crystal; space group; system; functional; remark; result
NbV2Rh3; P4/mmm; -; HSE06; -; calculated band gap 0.00 eV
BaSrPb; F-43m; -; PBEsol; without LO-TO splitting; top optical phonon 92 cm⁻¹
ScInN2; R-3m; -; PET-OMAD-S (machine-learned potential); -; "elastic constant C44 82.28 GPa; Poisson's ratio (Hill average) 0.258; longitudinal speed of sound in a polycrystal 6.919 km/s; transverse speed of sound in a polycrystal 3.951 km/s; elastic Debye temperature 573.5 K"
NaRb2TlF6; R-3; -2.25% biaxial strain in the (0001) plane; PET-OMAD-S (machine-learned potential); -; "energy relative to the unstrained cell 3.126 meV/atom; mean in-plane stress, positive in tension -1.311 GPa"